Task: estimate the r²SCAN result for Pb3CdTe4 [Imma] (-2.4% biaxial strain in the (100) plane).
Answer: distance from Pb to its farthest first-shell neighbor 3.275 Å and strain along the (100) plane normal 0.465 %

Task: estimate the MACE-MPA-0+D3(BJ) (machine-learned potential) result for Y3InN4 [C2/c].
Answer: volume per atom 14.0 Å³ per atom

Q: What does GGA-PBE give for Mg2CdZnSe4 [Pm, #6] (-1% [100] uniaxial strain)?
A: The a-axis length is 6.843 Å, the b lattice parameter is 4.240 Å, the c lattice constant is 7.346 Å, the crystallographic density Dx is 4.225 g/cm^3, the average nearest-neighbor distance ⟨dNN⟩ is 2.547 Å and the shortest Se–neighbor distance in the first coordination shell is 2.479 Å.

Q: What does GGA-PBE give for HfTi3O8 [Cmmm, #65] ((010)-plane biaxial strain: +0.75%)?
A: The calculated minimum direct band gap is 1.977 eV.